DFT results

With GGA-PBEsol, we obtain for CaCu2SiSe3Te [Ama2] a volume of 23.6 Å³/atom.
Calculations on Fe3As [P63/mmc, #194] with MACE-MPA-0 (machine-learned potential) yield a volume of 11.7 Å³/atom.
Calculations on Zr2Nb2Si3 [C2/m] with HISS yield a volume of 17.7 Å³/atom.
Calculations on Pt7Pb [Fm-3m] with r²SCAN yield a volume of 16.2 Å³/atom.
With GGA-PBEsol, we obtain for Mg2Cd2TeSe3 [Fmm2, #42] a volume of 28.6 Å³/atom.
With MACE-MPA-0 (machine-learned potential), we obtain for ZrW2NbC4 [C2/m, #12] a volume of 11.3 Å³/atom.
Calculations on Ag2S3 [R-3m, #166] with HSE06+D3(BJ) yield a volume of 16.8 Å³/atom.
With BEEF-vdW, we obtain for Ag3InGa2Se6 [C2/m, #12] a volume of 22.5 Å³/atom.